DFT results

Task: estimate the r2SCAN result for a Ga atom (bonded to 5 O; 2.95 Å from the defect) at interstitial H (charge -1; as H on metal; nearest metals In at 1.8 Å, Ga at 2.2 Å, Zn at 2.6 Å, Zn at 2.7 Å and Ga at 2.9 Å) in a-In–Ga–Zn–O with cation ratio In:Ga:Zn = 5:1:6 (remark: such values missed their lab check; a learned potential made the glass; usually not the lowest form at this charge).
Answer: ⁷¹Ga C_Q 14.1 MHz and electric-field-gradient (EFG) asymmetry η 0.24

Task: estimate the ωB97M-V/C-PCM//B3LYP-D4 result for aqueous-phase scission of the silicon–germanium bond in Si(GeH₃)(OH)₂-GeH₃ (a molecular model for SiGe) by the HF₂⁻ ion (4 added explicit waters, c(etchant) = 1 mol/L, along the associative path) (remark: this method missed its lab check; ωB97M-V's barriers for Ge and SiGe are far above those from measured etch rates).
Answer: ΔG‡ at 25 °C (maximum rise in G from the reactants or any prior minimum) 38.2 kJ/mol and log10 of the Eyring rate constant per bond (s⁻¹) at 25 °C and 1 M etchant 6.1

Task: estimate the r2SCAN on r2SCAN+rVV10 geometries result for 2H-MoS₂ (P63/mmc) with a substitutional Te_S density of 3.7×10²⁰ cm⁻³ (1% of the S sublattice) (layered bulk, neutral dopants in a periodic supercell, undoped r2SCAN+rVV10 lattice parameters, without SOC) (remark: not checked against measurements).
Answer: rms electron–impurity matrix element times supercell volume at momentum transfer 0.79 Å⁻¹, 0.01 eV from the band edge 2 eV Å³

Task: estimate the HSE06 ΔSCF on r2SCAN geometries result for an O atom (neighbours Ga at 1.81 Å (which has 4 O), Ga at 1.86 Å (5 O), Ga at 2.15 Å (5 O)) in amorphous Ga2O3 (defect-free, quenched sample 6) (remark: not checked against measurements; a learned potential made the glass).
Answer: O 1s chemical shift in binding energy, referenced to the average of all O sites in the defect-free film -0.65 eV

Task: estimate the PBEsol on r2SCAN geometries result for interstitial Sb in amorphous NbN (relaxed from the largest voids, site-averaged) (remark: the same calculation in r2SCAN missed its lab check; a learned potential made the glass; other atoms move most in some hops; the glass settled further at some sites; single hops understate the barrier to diffusion).
Answer: lowest single-hop migration barrier 2.33 eV

Q: What does HSE06 on r2SCAN geometries give for an O atom (bonded to 1 In and 2 Ga; 3.70 Å from the defect) at interstitial H (charge -1; as H on metal; nearest metals In at 1.8 Å, Ga at 2.0 Å, Zn at 2.0 Å, Ga at 2.8 Å and Ga at 3.1 Å) in a-In–Ga–Zn–O with cation ratio In:Ga:Zn = 3:2:1 (remark: such values missed their lab check; a learned potential made the glass; usually not the lowest form at this charge)?
A: The C_Q (e²qQ/h) of ¹⁷O is 4.50 MHz.

Task: estimate the r2SCAN result for B diffusion along the coincidence interface of Rh(111) with Ti-terminated TiN(111) (matched at 16:13 surface cells, rotated by 13.9°, TiN strained by -0.4% and -0.4%) (remark: this method missed its lab check; an idealized interface).
Answer: substitutional B energy relative to the most stable B site there 1.08 eV and relative stability of the B interstitial (energy above the lowest-energy B state there) 0.00 eV

Q: What does RPBE//r2SCAN+rVV10 give for the reaction O-ZnEt* + H2O → O-Zn(OH)* + C2H6 (co-reactant's ligand exchange; following O-H* + ZnEt2 → O-ZnEt* + C2H6; the grafted Zn is bonded to one O and two OH of the surface) on α-Al₂O₃(0001) hydroxylated to 15.3 bridging OH/nm² (1.37 nm² surface cell) (remark: not checked against measurements; the reference surface relaxed to a lower form)?
A: The initial-state adsorption energy ΔE_ads (negative if energetically favourable) is -0.25 eV, the ΔE_rxn (separated reactants → separated products) is -0.71 eV, the reaction energy ΔE from non-interacting reactants to adsorbed products, desorption not included is -0.54 eV and the energy of desorption of the volatile reaction product is -0.17 eV.

Task: estimate the r2SCAN ΔSCF on r2SCAN+rVV10 geometries result for a C atom (bonded to 3 H and C) of intact adsorbed HNEtMe on clean Ir(111) surface (surface concentration Γ = 0.98 nm⁻²) (remark: not checked against measurements).
Answer: core-level C 1s binding-energy shift (relative to C bonded to 3 H and C in gaseous HNEtMe, after adding the adsorbate-free surface's work function) -0.58 eV, initial-state part of the C 1s shift (relative to C bonded to 3 H and C in gaseous HNEtMe, after adding the adsorbate-free surface's work function) 1.66 eV and final-state (screening) part of the C 1s shift (relative to C bonded to 3 H and C in gaseous HNEtMe, after adding the adsorbate-free surface's work function) -2.24 eV

Task: estimate the PBEsol (partly with r2SCAN force constants) + T-matrix and Boltzmann transport result for interstitial ruthenium (Ruᵢ) in wurtzite aluminium nitride (charge +2, defect conc. 1E20 cm-3, w/o free-carrier scattering) (remark: the same calculation in r2SCAN missed its lab check on dopants that give free carriers; the defect's scattering is probably a little low).
Answer: mode-averaged phonon-defect scattering rate at ν = 2 THz 2.7 ns⁻¹, mode-averaged phonon-defect scattering rate at ν = 3 THz 17 ns⁻¹, mode-averaged phonon-defect scattering rate at ν = 4 THz 66 ns⁻¹, mode-averaged phonon-defect scattering rate at ν = 6 THz 230 ns⁻¹, mode-averaged phonon-defect scattering rate at ν = 8 THz 170 ns⁻¹ and mode-averaged phonon-defect scattering rate at ν = 12 THz 190 ns⁻¹

Q: What does HSE06 give for an O dangling bond (backed by one Si) near the interface of SiO2 on Si0.5Ge0.5(001) strained to Si (5.3 Å into the amorphous SiO2 from interface 1, total charge 0, reaction: O-H + H′2 → O-H′ + HH′) (remark: one path at one site in one model; the reactants have a lower arrangement; this method missed its lab check)?
A: The activation barrier in the forward direction is 2.80 eV.

Task: estimate the HSE06 result for a carbon–scandium defect pair (Cᵢ–Sc_Si) in 4H-carborundum (P6₃mc, #186) (4H polytype, charge 0, spin 1/2, on the quasi-cubic site of Si, about Cs symmetry, nucleus: C with 4 Si at 1.87 to 1.89 Å, 3.01 Å from the atom with the most spin, mean of 2 alike).
Answer: carbon-13 contact hyperfine coupling 15.1 MHz, dipolar part of the ¹³C hyperfine interaction, (A∥ − A_iso)/2 1.99 MHz, Voronoi atomic spin population ρ 0.019 electrons, s-projected spin magnetization within the atom's PAW sphere 0.002 electrons and integrated p spin density inside the atomic PAW sphere 0.010 electrons

Task: estimate the ωB97M-V/SMD//B3LYP-D4 result for the second saddle point on the aqueous H₂O₂ cleavage path of the Ge-O bond of Ge(OGeH₃)(OH)₂-OGeH₃ (cluster model of GeO₂) with the H₂O₂ O-O bond unbroken (3 further explicit waters, etchant at 1 mol/L, associative path; at this point: H transfer).
Answer: WBI of the Ge–O bond to the leaving group 0.53, charge of the central Ge in Knizia's intrinsic atomic orbital scheme 1.70 e and q_IAO(leaving O) -0.87 e

Task: estimate the HSE06 result for a vacancy–sulfur defect pair (VN–SN) in c-boron nitride (charge +1, spin 1/2, about Cs symmetry, nucleus: B with 4 N at 1.55 to 1.56 Å, 2.48 Å from the atom with the most spin, mean of 3 alike) (remark: a lower, rearranged state exists; in a test radical the isotropic part was over 25% off the all-electron value).
Answer: isotropic ¹¹B hyperfine coupling constant 8.29 MHz and dipolar hyperfine coupling T of ¹¹B (A∥ = a_iso + 2T) 1.05 MHz

Q: What does LDA on rescaled PBEsol geometries give for the A-type step on the (111) surface of cobalt metal (Fm3̄m, #225) (obtained from the unreconstructed stepped (557) surface with single-layer steps and 12.0 Å terraces) (remark: such dipoles came out smaller than the few measured ones)?
A: The step-induced dipole moment μ per edge repeat (μ > 0 lowers the work function) is 0.204 D.

Task: estimate the r2SCAN+rVV10 on rescaled r2SCAN geometries result for carbon trapped by the titanium vacancy in titanium disilicide (Cmcm, #63) (C adjacent to 3 Si and 2 Ti, including the cost of creating the vacancy, CH₄ as C source with H₂ as by-product, elemental reservoir for the removed Ti) (remark: not checked against measurements).
Answer: solution energy E_sol excluding zero-point energy 6.06 eV and heat of solution with the ZPE correction calculated in r2SCAN 5.53 eV

Q: What does PBEsol give for the band of the symmetric N-H stretch of weakly hydrogen-bonded NH2 bonded to N (mixed with the N-H stretch of NH bonded to Mo and N; one mode per cell) at the reacting site after the step O-MoCl4* + N2H4 → O-MoCl3(NHNH2)* + HCl (earlier: MoCl5 binds at O-H and loses Cl as HCl) on low-cristobalite SiO₂(101) (single-silanol coverage: 4.9 nm⁻²) (1.6 nm² supercell) (remark: such values missed their lab check in r2SCAN+rVV10; the product may have lower forms)?
A: The harmonic normal-mode frequency is 3261 cm^-1.

Q: What does rev-vdW-DF2 give for Si/Ti-terminated Ti₅Si₃(0001) with one Ti atom 0.2 Å below the surface replaced by Mo (remark: this method missed its lab check on pure metals)?
A: The E_sub (Mo replacing Ti, solid Mo and Ti as references) is 0.61 eV and the seg. energy (ref. like site at depth 5.1 Å, negative favors this site) is -0.14 eV.

Task: estimate the HSE06 ΔSCF on r2SCAN+rVV10 geometries result for a C atom (in C8H25N4Zr; bonded to 3 H and N; one of 8 alike) of reacted Zr(NMe2)4 (turned into C8H25N4Zr (with H from the slab, on Ga and O)) on am-InGaZnO₄ with a surface OH concentration of 6.9 per nm² (surface concentration Γ = 0.86 nm⁻²) (remark: not checked against measurements; one small patch, and a learned potential made the glass; the surface is metastable, as it has a lower form; other products may be lower).
Answer: C 1s chemical shift relative to C bonded to 3 H and N in gaseous tetrakis(dimethylamido)zirconium, averaged over 8 such atoms -0.48 eV

Task: estimate the LAK on r2SCAN geometries result for an O atom (bonded to 1 Ga and 2 Zn; 3.98 Å from the defect) at interstitial H (charge +1; as a hydroxyl; nearest metals Ga at 2.4 Å, Zn at 2.5 Å, Ga at 2.5 Å, Ga at 2.6 Å and Zn at 3.3 Å) in amorphous ternary oxide containing gallium and zinc in a mole ratio of 2 to 1 (remark: such values missed their lab check; a learned potential made the glass).
Answer: C_Q (e²qQ/h) of ¹⁷O 5.26 MHz

Q: What does r2SCAN ΔSCF on HSE06 geometries give for a Si atom (bonded to 3 O at 1.61 to 1.63 Å and 1 Si at 2.34 Å; 4.0 Å from the defect's centre; 0.6 Å into the amorphous SiO2 from the interface) at a Si dangling bond (backed by three O) (charge 0; spin moment 1 μB; 1.2 Å into the amorphous SiO2 from the interface) in a stack of model structure 2 for the SiO₂-on-Si(111) system (remark: atoms' shifts narrowly missed their lab check; one small model of the interface; the mean of any spin-split line; the frozen core made Si's shifts 12% too large in test molecules)?
A: The ΔBE (Si 2p, same atom, with defect minus without) is 0.01 eV.

Q: What does HSE06 on r2SCAN geometries give for Cd on Al's site at the Sb core of the 30° Shockley partial in AlSb (F-43m) (Burgers vector 1/6⟨112⟩, line along ⟨110⟩, glide plane (111), core structure: glide set, with its core atoms paired along the line, one defect per 17.5 Å of line) (remark: the same calculation in r2SCAN missed its lab check in Si; includes the potential of a charged line, which depends on the cell)?
A: The Eb to the dislocation (Eb > 0 attractive), EF − E_VBM = 0.14 eV is 0.45 eV and the Eb to the dislocation (Eb > 0 attractive), EF − E_VBM = 1.01 eV is 0.45 eV.

Q: What does r2SCAN+rVV10//rev-vdW-DF2 give for the Langmuir–Hinshelwood step Al(CH₃CH(CH₂)CH₃)* + H* -> Al* + CH₃CH(CH₃)CH₃* over Al-terminated NiAl(100) (remark: the same calculation in rev-vdW-DF2 missed its lab check)?
A: The energy barrier measured from the isolated adsorbed reactants is 1.85 eV.

Q: What does transition-state theory on r2SCAN on r2SCAN+rVV10 geometries give for one Ne atom in MgSiO₃ glass (remark: not checked against measurements; a learned potential made the glass; uncertain by an order of magnitude or more; a real film may be far more permeable; in some cells counted from a lower form of the glass)?
A: The median log10 gas permeability over 5 cells (mol·m⁻¹·s⁻¹·Pa⁻¹, dilute limit, 25 °C) is -43.7, the median log10 gas permeability over 5 cells (mol·m⁻¹·s⁻¹·Pa⁻¹, dilute limit, 200 °C) is -32.6, the median log10 gas permeability over 5 cells (mol·m⁻¹·s⁻¹·Pa⁻¹, dilute limit, 400 °C) is -27.0 and the median log10 gas permeability over 5 cells (mol·m⁻¹·s⁻¹·Pa⁻¹, dilute limit, 900 °C) is -21.3.